DFT results

According to harmonic transition-state theory on RPBE//rev-vdW-DF2, the reaction Rh(MeCp)(chd)* + O* → Rh(cyclo[C(CH2)CHCHCHCH])(chd)* + OH* on Rh(111) (chd: 1,3-cyclohexadiene) has a log10 of the forward rate constant in s⁻¹ (200 °C, per site at unit coverages) of 0.3, a log10 of the forward rate constant in s⁻¹ (300 °C, per site at unit coverages) of 2.4, a log10 of the forward rate constant in s⁻¹ (400 °C, per site at unit coverages) of 4.0 and a log10 of the backward rate constant in s⁻¹ (300 °C, per site at unit coverages) of -2.8.